Y4MgTe5 (I4/m) by r2SCAN+rVV10 → number of electrons in occupied 4d states per Y atom 2.3, number of electrons in occupied 5s states per Te atom 1.7, occupied Te 5s band center relative to the Fermi level -12.88 eV, number of electrons in occupied 5p states per Te atom 4.7, occupied Te 5p band center relative to the Fermi level -4.54 eV
TiCuKS3 (P21/m, No. 11) by r2SCAN meta-GGA → number of electrons in occupied 3p states per S atom 4.8, barycentre of the filled part of the S 3p band referenced to the valence band edge Ev -3.36 eV
Ca2Au6Ge (P-3m1) by r2SCAN meta-GGA → number of electrons in occupied 5d states per Au atom 9.8, occupied Au 5d band center relative to the Fermi level -4.57 eV, number of electrons in occupied 4s states per Ge atom 1.7, occupied Ge 4s band center relative to the Fermi level -8.84 eV, number of electrons in occupied 4p states per Ge atom 3.3, occupied Ge 4p band center relative to the Fermi level -3.73 eV
SnHgAg2F8 (P2/m, No. 10) by r2SCAN meta-GGA → number of electrons in occupied 4d states per Ag atom 9.9, barycentre of the filled part of the Ag 4d band referenced to the valence band edge Ev -0.74 eV, number of electrons in occupied 5d states per Hg atom 9.8, barycentre of the filled part of the Hg 5d band referenced to the valence band edge Ev -5.70 eV, number of electrons in occupied 5s states per Sn atom 0.5, barycentre of the filled part of the Sn 5s band referenced to the valence band edge Ev -8.03 eV
LaNiRhGaSb (P4/nmm) by r2SCAN meta-GGA → number of electrons in occupied 5d states per La atom 2.2, occupied La 5d band center relative to the Fermi level -2.51 eV, number of electrons in occupied 4f states per La atom 0.2, occupied La 4f band center relative to the Fermi level -1.76 eV, number of electrons in occupied 3d states per Ni atom 9.0, occupied Ni 3d band center relative to the Fermi level -1.55 eV
Ag2Mg5Y (Immm, No. 71) by r2SCAN meta-GGA → number of electrons in occupied 4d states per Y atom 2.4, occupied Y 4d band center relative to the Fermi level -1.35 eV, number of electrons in occupied 4d states per Ag atom 9.9, occupied Ag 4d band center relative to the Fermi level -5.30 eV
CuThAsO (P4/nmm, No. 129) by r2SCAN meta-GGA → number of electrons in occupied 6d states per Th atom 1.8, occupied Th 6d band center relative to the Fermi level -5.07 eV, number of electrons in occupied 5f states per Th atom 0.7, occupied Th 5f band center relative to the Fermi level -3.72 eV, number of electrons in occupied 3d states per Cu atom 9.7, occupied Cu 3d band center relative to the Fermi level -3.38 eV
Ni5Mn4Si3 (Amm2, No. 38) by r2SCAN meta-GGA → number of electrons in occupied 3d states per Mn atom 5.6, occupied Mn 3d band center relative to the Fermi level -3.19 eV, number of electrons in occupied 3d states per Ni atom 8.9, occupied Ni 3d band center relative to the Fermi level -2.45 eV, number of electrons in occupied 3p states per Si atom 3.3, occupied Si 3p band center relative to the Fermi level -4.81 eV
MnRaF5 (P212121, No. 19) by r2SCAN+U → number of electrons in occupied 3d states per Mn atom 4.8, barycentre of the filled part of the Mn 3d band referenced to the valence band edge Ev -3.77 eV, number of electrons in occupied 2p states per F atom 5.7, barycentre of the filled part of the F 2p band referenced to the valence band edge Ev -3.69 eV
PbAt2 (R-3m, No. 166) by r2SCAN+rVV10 → number of electrons in occupied 6s states per Pb atom 2.0, barycentre of the filled part of the Pb 6s band referenced to the valence band edge Ev -7.43 eV, number of electrons in occupied 6p states per Pb atom 1.7, barycentre of the filled part of the Pb 6p band referenced to the valence band edge Ev -2.80 eV, number of electrons in occupied 6p states per At atom 5.2, barycentre of the filled part of the At 6p band referenced to the valence band edge Ev -1.67 eV
Cr4MnAgS8 (F-43m, No. 216) by r2SCAN meta-GGA → number of electrons in occupied 4d states per Ag atom 9.7, occupied Ag 4d band center relative to the Fermi level -3.67 eV, number of electrons in occupied 3d states per Mn atom 5.2, occupied Mn 3d band center relative to the Fermi level -3.17 eV, number of electrons in occupied 3d states per Cr atom 4.7, occupied Cr 3d band center relative to the Fermi level -2.22 eV
LaYNiRh (Amm2) by r2SCAN meta-GGA → number of electrons in occupied 3d states per Ni atom 8.9, occupied Ni 3d band center relative to the Fermi level -1.73 eV, number of electrons in occupied 4d states per Rh atom 8.5, occupied Rh 4d band center relative to the Fermi level -2.43 eV
CsBaSbF6 (P3) by r2SCAN meta-GGA → number of electrons in occupied 5p states per Cs atom 5.9, barycentre of the filled part of the Cs 5p band referenced to the valence band edge Ev -6.39 eV, number of electrons in occupied 5p states per Ba atom 5.9, barycentre of the filled part of the Ba 5p band referenced to the valence band edge Ev -10.28 eV, number of electrons in occupied 5s states per Sb atom 1.7, barycentre of the filled part of the Sb 5s band referenced to the valence band edge Ev -5.14 eV
Mn2CoSi (Pmmm) by r2SCAN meta-GGA → number of electrons in occupied 3d states per Mn atom 5.8, occupied Mn 3d band center relative to the Fermi level -3.06 eV, number of electrons in occupied 3d states per Co atom 7.9, occupied Co 3d band center relative to the Fermi level -2.65 eV, number of electrons in occupied 3p states per Si atom 3.2, occupied Si 3p band center relative to the Fermi level -4.67 eV
Sn2Ni2La3 (Immm, No. 71) by r2SCAN meta-GGA → number of electrons in occupied 5s states per Sn atom 1.3, occupied Sn 5s band center relative to the Fermi level -7.31 eV, number of electrons in occupied 5p states per Sn atom 3.0, occupied Sn 5p band center relative to the Fermi level -1.88 eV
CaGe3S4 (Cmcm) by r2SCAN meta-GGA → number of electrons in occupied 4s states per Ge atom 1.9, barycentre of the filled part of the Ge 4s band referenced to the valence band edge Ev -7.07 eV, number of electrons in occupied 4p states per Ge atom 1.9, number of electrons in occupied 3p states per S atom 4.7, barycentre of the filled part of the S 3p band referenced to the valence band edge Ev -3.55 eV